Task: estimate the r2SCAN+D3(BJ) result for KRb3CdP2 (R3m) (remark: doubtful: it includes the strain energy of another functional's geometry).
Answer: formation enthalpy -0.4 eV/atom

Task: estimate the HSE06 result for monoclinic ordered NbW₂.₅Mo₂.₅ (C2/m).
Answer: formation enthalpy -0.1 eV/atom

Q: What does r2SCAN+D4+SOC give for orthorhombic CuAsTe₃ (Cmc2₁) (remark: doubtful: it includes the strain energy of another functional's geometry)?
A: The formation enthalpy is 0.0 eV/atom.

Q: What does BEEF-vdW give for tetragonal VW₂Pd₁₂ (I4/m)?
A: The formation enthalpy is -0.1 eV/atom.

Q: What does r2SCAN+rVV10 give for Pt2NiAl4 (R-3m)?
A: The formation enthalpy is -0.9 eV/atom.

Task: estimate the PBEsol result for tetragonal ordered TiTa₁.₅Nb₀.₅Mn₃ (I4mm).
Answer: formation enthalpy -0.3 eV/atom

Q: What does HSE06 give for rhombohedral K₃Ag₃SbAs (R3m)?
A: The formation enthalpy is -0.4 eV/atom.

Task: estimate the PET-OMAD-S (machine-learned potential) result for rhombohedral Zr₂V₃Al (R-3m).
Answer: formation enthalpy -0.1 eV/atom

Task: estimate the r2SCAN result for tetragonal ordered WGe₀.₈Si₁.₂ (I4mm).
Answer: formation enthalpy -0.1 eV/atom

Task: estimate the LDA result for an isolated sheet of monoclinic ZrSe₂Cl₂ (C2/m) (thickness 1 layer) (remark: doubtful: it includes the strain energy of another functional's geometry).
Answer: formation enthalpy -1.4 eV/atom

Q: What does HSE06 give for Cd6Te5Se (I222) (remark: doubtful: it includes the strain energy of another functional's geometry)?
A: The formation enthalpy is -0.5 eV/atom.

Q: What does PET-OMAD-S (machine-learned potential) give for trigonal LaAuAs (P3m1)?
A: The formation enthalpy is -1.0 eV/atom.